1. Np₂CuLiO₂Te₂ (P-4m2): r²SCAN NN Np–O separation 2.37 Å, NN Cu–Te separation 2.66 Å, NN Li–Te separation 2.66 Å
2. Co₉V₂Ti (P4/mmm): r²SCAN total magnetic moment per atom 0.54 μB/atom
3. AlMgTlCl₆ (P312): r²SCAN+rVV10 avg. Bader charge (Tl) 0.80 e, avg. Bader charge (Mg) 1.74 e, avg. Bader charge (Al) 2.47 e, avg. Bader charge (Cl) -0.84 e
4. copper(II) hexafluorotitanate (CuTiF₆) (I4/mmm): r²SCAN enthalpy of formation -2.96 eV atom⁻¹
5. Zr₅Ge₃N (P6₃/mcm): r²SCAN partial DOS of Zr 4d states at EF per eV and Zr atom 0.59, partial DOS of Ge 4s states at EF per eV and Ge atom 0.004, partial DOS of Ge 4p states at EF per eV and Ge atom 0.090, partial DOS of N 2p states at EF per eV and N atom 0.066
6. CmZn₃As₃ (R-3): r²SCAN hole effective mass in the ab plane 0.39 mₑ, mh* along c 0.60 mₑ
7. VCaRb₂F₆ (Fm-3m): r²SCAN+U distance to the convex hull 0.0 meV atom⁻¹, mass density 3.90 g cm⁻³
8. AlAuTa (I4mm): r²SCAN NN Au–Al separation 2.70 Å, NN Ta–Al separation 2.81 Å
9. SnBaS₂ (P2₁/c): r²SCAN+rVV10 effective mass of electrons along the crystallographic b axis 0.35 mₑ, electron effective mass at 13° from c* 1.3 mₑ, electron effective mass in a direction tilted 13 degrees from the a axis 1.8 mₑ
10. Zn₂Au₄Pd₃ (C2/m): r²SCAN NN Pd–Zn separation 2.63 Å, NN Au–Zn separation 2.64 Å
11. Cs₂Np₃O₁₄Se₂ (P-1): r²SCAN shifted to the HSE06 gap RI at 589 nm (13° from the c axis) 1.78, refractive index n at 53° from [010] (λ = 589 nm) 1.84, principal refractive index at 589 nm (36° from a) 1.88
12. Sr2Eu2Sb2O (I4/mmm): r²SCAN+rVV10 Js 0.80 T, DOS spin polarization at EF 95 %